Computed values

With SevenNet-0 (machine-learned potential), we obtain for Nb9Bi2S16 [Cm, No. 8] (close pair) (remark: doubtful: it includes the strain energy of another functional's geometry) an E_int of the pair (< 0 for attraction) of 0.002 eV.